DFT results

A neutral O vacancy (4-fold site) in CaFeGaO4 in Cmcm (28-atom cell) was studied in r²SCAN, where its displacement d_max of the most displaced host atom equals 1.049 Å.
Within r²SCAN, a neutral O interstitial in In4Ga3AlSb8 in Cm (32-atom cell) is found to have a displacement d_max of the most displaced host atom of 0.473 Å.
Within r²SCAN, the neutral zirconium self-interstitial in ZrHfC₂ in P-3m1, #164 (36-atom cell) is found to have a displacement d_max of the most displaced host atom of 0.539 Å.
A neutral interstitial nitrogen atom in Al₄NiCo₂Ru in P4/mmm, #123 (32-atom cell) was studied in r²SCAN, where its displacement d_max of the most displaced host atom equals 0.343 Å.
A neutral interstitial hydrogen atom in SrSi₂ in R-3m, #166 (24-atom cell) was studied in r²SCAN, where its displacement d_max of the most displaced host atom equals 0.189 Å.
The neutral silicon self-interstitial in Ag₂SiTe₃ in P2₁/c, #14 (24-atom cell) was studied in PBEsol, where its displacement d_max of the most displaced host atom equals 2.284 Å.
A neutral interstitial xenon atom in SnPtS in Pca2₁, #29 (24-atom cell) was studied in r²SCAN, where its displacement d_max of the most displaced host atom equals 2.683 Å.
Within r²SCAN, a neutral interstitial hydrogen atom in La₆As₂P₃Se in P-1, #2 (36-atom cell) is found to have a displacement d_max of the most displaced host atom of 0.153 Å.
Within r²SCAN, the neutral oxygen self-interstitial in AuRbI₄O₁₂ in C2, #5 (36-atom cell) is found to have a displacement d_max of the most displaced host atom of 0.961 Å.
Within r²SCAN, a neutral Mn vacancy in NaMnO4 in P21/c (24-atom cell) is found to have a displacement d_max of the most displaced host atom of 2.767 Å.
A neutral As interstitial in La4AsTe7 in P-4m2 (24-atom cell) was studied in r²SCAN (remark: doubtful: the cell's symmetry or starting geometry may have kept it from a lower structure), where its displacement d_max of the most displaced host atom equals 0.335 Å.
Within r²SCAN, a neutral interstitial carbon atom in Pd₃Rh in Pm-3m, #221 (32-atom cell) is found to have a displacement d_max of the most displaced host atom of 0.098 Å.
Within r²SCAN, the neutral rubidium self-interstitial in HgRbCsF₆ in P3m1, #156 (27-atom cell) is found to have a displacement d_max of the most displaced host atom of 0.609 Å.
Within r²SCAN, the neutral phosphorus self-interstitial in Al₄Ga₂P₃Sb₃ in Pm, #6 (48-atom cell) is found to have a displacement d_max of the most displaced host atom of 1.311 Å.
Within r²SCAN, a neutral interstitial nitrogen atom in Al₅Pt₄Rh in P4/m, #83 (30-atom cell) is found to have a displacement d_max of the most displaced host atom of 0.491 Å.
Within r²SCAN, a neutral O vacancy in LaIrSbO6 in P312 (27-atom cell) is found to have a displacement d_max of the most displaced host atom of 0.270 Å.